First-principles data

We ran r2SCAN on an extra O atom in amorphous W4N (mean over cells, at the most stable site) (remark: a most stable site has a host atom moved to another place, and a lower one may have been missed; a learned potential made the glass) and found that its distance from O to the nearest host atom is 2.05 Å and its coordination number of O is 4.
When one Ni atom on free-standing graphene with a four-atom hole (one C and its three neighbours) whose 6 rim atoms each carry one H is calculated with RPBE on r²SCAN+rVV10 geometries (remark: the same calculation in r2SCAN+rVV10 missed its lab check), the binding energy (at its deepest site, against the free atom, positive if bound) is 1.93 eV, the energy relative to the free atom (at the transition state for passing through) is -1.37 eV, the energy relative to an adatom on the pristine sheet (at its deepest site) is -1.18 eV and the energy relative to an adatom on the pristine sheet (at the transition state for passing through) is -0.61 eV.